Formula & Symmetry & System & Theory & Remark & Result \\
\hline
an adlayer of AlF on Al/Ir-terminated IrAl(110) & - & 1.02 nm² cell & RPBE//rev-vdW-DF2 & not checked against measurements & mean adsorption energy per adsorbate (negative if bound) (1.0 per nm²) -2.90 eV; mean adsorption energy per adsorbate (negative if bound) (3.9 per nm²) -2.83 eV; mean adsorption energy per adsorbate (negative if bound) (5.9 per nm²) -2.72 eV; mean adsorption energy per adsorbate (negative if bound) (7.8 per nm²) -2.58 eV; mean adsorption energy per adsorbate (negative if bound) (9.8 per nm²) -2.45 eV; mean adsorption energy per adsorbate (negative if bound) (10.8 per nm²) -2.30 eV \\
gas-phase reaction SiCl(CH3)3 + Si(CH3)(OSiH3)3 → Si(CH3)4 + SiCl(OSiH3)3 & - & second reactant: a molecular model of a methyl; surface modeled: a low-k organosilicate & ωB97M-V//ωB97X-D3(BJ) & not checked against measurements; another of the model's groups binds in the highest saddle, which may lie too low & transition-state enthalpy at 298 K (relative to the separated reactants, singlet path, step 1 of 2) 217.7 kJ/mol \\
Cl at the Σ3(112)[1$\bar{1}$0] symmetric tilt GB in fcc Ir & - & Ir-site substitution, solute areal density 2.76 nm⁻² & r2SCAN & - & shortest Cl-Ir distance 2.32 Å; Bader charge of the Cl solute -0.29 e; expansion normal to the boundary, relative to the clean one 0.07 Å \\
2H-tungsten diselenide & P6$_{3}$/mmc & $\mathrm{Ce_{W}}$ & DD-RSH-CAM & - & distance from the Ce atom to its nearest neighbour, Se (charge 0) 2.70 Å; displacement of the Ce atom from the lattice site (charge 0) 0.00 Å; distance from the Ce atom to its nearest neighbour, Se (charge -1) 2.72 Å; displacement of the Ce atom from the lattice site (charge -1) 0.02 Å \\
La-doped wurtzite AlN with La on 16.7% of cation sites & - & -3% biaxially strained (0001) film, disorder represented by a single Al$_{40}$La$_{8}$N$_{48}$ SQS, concerted polarization flip through the flat-layered hexagonal structure & LDA & not checked against measurements & switching barrier 499.5 meV per formula unit; energy of the reversed state relative to the start, with the dopants left in place 9.9 meV per formula unit; spontaneous polarization (half the charge switched along c) 138.1 μC/cm² \\
atomic O adsorbed on bare W(110) & - & coverage 0.88 per nm² & r2SCAN+rVV10 & this method missed its lab check & adsorption energy (negative if bound) -7.31 eV; adsorption energy (against half a free O2 molecule) -4.48 eV \\
amorphous InGaZnO$_{4}$ quenched at 3 K/ps & - & O atom (bonded to 1 In, 1 Ga and 1 Zn; 3.28 Å from the defect) at an O vacancy holding one H (charge +1; as H on metal; the missing O was bonded to 2 In, 1 Ga and 1 Zn; nearest metals In at 2.1 Å, Zn at 2.2 Å, Ga at 2.2 Å, In at 2.8 Å and Ga at 3.3 Å) & r2SCAN & such values missed their lab check; a learned potential made the glass; includes a lasting rearrangement of the glass & quadrupole coupling C_Q of ¹⁷O 4.76 MHz; field-gradient asymmetry η 0.29 \\
In-Ga-Zn oxide (amorphous, 1:3:2 metal atomic ratio) & - & H atom (neighbours Ga at 1.80 Å (which has 4 O), In at 2.04 Å (5 O), In at 2.25 Å (4 O); nearest O at 2.38 and 2.40 Å) at an O vacancy holding one H (charge +1; as H on metal; the missing O was bonded to 2 In and 1 Ga; nearest metals Ga at 1.8 Å, In at 2.1 Å, In at 2.2 Å, Ga at 3.1 Å and Ga at 3.2 Å) & LAK on r2SCAN geometries & such values missed their lab check, which had only other elements; a learned potential made the glass & quadrupole coupling C_Q of ²H -0.033 MHz; field-gradient asymmetry η 0.49 \\